At the PBE0-D3(BJ)//ωB97X-D3(BJ) level, the gas-phase dissociation PtCp(OH) → PtCp + OH (remark: not checked against measurements) shows a dissociation energy at 0 K of 3.69 eV.
At the CCSD(T)//ωB97X-D3(BJ) level, the gas-phase dissociation SiMe3F → SiMe3 + F (remark: not checked against measurements) shows a dissociation energy at 0 K of 6.89 eV.
According to r2SCAN-D4//ωB97X-D3(BJ), the gas-phase dissociation SnH2(py) → SnH(py) + H (py: pyridine) (remark: not checked against measurements) has a dissociation energy at 0 K of 2.56 eV.
According to B2GP-PLYP-D3(BJ)//ωB97X-D3(BJ), the gas-phase dissociation Mn(MeCp)(CO) → Mn(MeCp) + CO (remark: not checked against measurements; spin-contaminated) has a dissociation energy at 0 K of 0.34 eV.
According to PBE0-D3(BJ)//ωB97X-D3(BJ), the gas-phase dissociation BHI → BI + H (remark: not checked against measurements) has a dissociation energy at 0 K of 3.07 eV.
According to ωB97M-V//ωB97X-D3(BJ), the gas-phase dissociation MoCpF2 → MoF2 + Cp (remark: not checked against measurements; a ground state's spin is unsure) has a dissociation energy at 0 K of 3.57 eV.
According to PBE0-D3(BJ)//ωB97X-D3(BJ), the gas-phase dissociation ZnH(SiMe3) → ZnH + SiMe3 (remark: not checked against measurements) has a dissociation energy at 0 K of 2.75 eV.
According to r2SCAN-D4//ωB97X-D3(BJ), the symmetric cleavage of gas-phase C2F2 to give CF + CF (parent molecule: difluoroacetylene) (remark: not checked against measurements) has a dissociation energy at 0 K of 4.89 eV.
At the PBE0-D3(BJ)//ωB97X-D3(BJ) level, the gas-phase dissociation Ge(OMe)2 → Ge(OMe) + OCH3 (remark: not checked against measurements) shows a dissociation energy at 0 K of 3.76 eV.
According to PBE0-D3(BJ)//ωB97X-D3(BJ), gas-phase SnH2Cl2 fragmenting into SnH2Cl and atomic chlorine (remark: not checked against measurements) has a dissociation energy at 0 K of 3.85 eV.
At the B2GP-PLYP-D3(BJ)//ωB97X-D3(BJ) level, the gas-phase dissociation Co(NMe2) → Co + NMe2 (remark: not checked against measurements; a ground state's spin is unsure) shows a dissociation energy at 0 K of 1.84 eV.
At the r2SCAN-D4//ωB97X-D3(BJ) level, the gas-phase dissociation W(C6H6)(CO)2 → W(CO)2 + C6H6 (remark: not checked against measurements) shows a dissociation energy at 0 K of 3.40 eV.
At the B2GP-PLYP-D3(BJ)//ωB97X-D3(BJ) level, the P + H dissociation channel of the isolated PH molecule (remark: not checked against measurements) shows a dissociation energy at 0 K of 2.99 eV.
At the B2GP-PLYP-D3(BJ)//ωB97X-D3(BJ) level, the Mg + I dissociation channel of the isolated MgI molecule (remark: not checked against measurements) shows a dissociation energy at 0 K of 1.98 eV.
According to B2GP-PLYP-D3(BJ)//ωB97X-D3(BJ), the gas-phase dissociation Co(CO)(NO) → Co(CO) + NO (remark: not checked against measurements) has a dissociation energy at 0 K of 1.92 eV.
At the PBE0-D3(BJ)//ωB97X-D3(BJ) level, gas-phase TiI4 fragmenting into TiI3 and atomic iodine (remark: not checked against measurements) shows a dissociation energy at 0 K of 2.43 eV.
According to B2GP-PLYP-D3(BJ)//ωB97X-D3(BJ), gas-phase LaFCl2 fragmenting into LaCl2 and atomic fluorine (remark: not checked against measurements) has a dissociation energy at 0 K of 6.67 eV.
According to r2SCAN-D4//ωB97X-D3(BJ), the gas-phase dissociation HfCp2Br → HfCp2 + Br (remark: not checked against measurements; a ground state's spin is unsure) has a dissociation energy at 0 K of 4.79 eV.
At the B2GP-PLYP-D3(BJ)//ωB97X-D3(BJ) level, the gas-phase dissociation GaHMeCl → GaHCl + CH3 (remark: not checked against measurements) shows a dissociation energy at 0 K of 3.16 eV.
According to B2GP-PLYP-D3(BJ)//ωB97X-D3(BJ), the gas-phase dissociation GeF4(thf) → GeF3(thf) + F (thf: tetrahydrofuran) (remark: not checked against measurements) has a dissociation energy at 0 K of 5.31 eV.
At the r2SCAN-D4//ωB97X-D3(BJ) level, the gas-phase dissociation tBuSH → CH3C(CH2)(CH3)SH + H (parent molecule: tert-butanethiol) (remark: not checked against measurements) shows a dissociation energy at 0 K of 4.03 eV.
At the PBE0-D3(BJ)//ωB97X-D3(BJ) level, gas-phase ReF2 fragmenting into ReF and atomic fluorine (remark: not checked against measurements; a ground state's spin is unsure) shows a dissociation energy at 0 K of 5.45 eV.
At the B2GP-PLYP-D3(BJ)//ωB97X-D3(BJ) level, the gas-phase dissociation MoMe(CO) → Mo(CO) + CH3 (remark: not checked against measurements) shows a dissociation energy at 0 K of 2.65 eV.
According to B2GP-PLYP-D3(BJ)//ωB97X-D3(BJ), gas-phase PbCl2 fragmenting into PbCl and atomic chlorine (remark: not checked against measurements) has a dissociation energy at 0 K of 3.38 eV.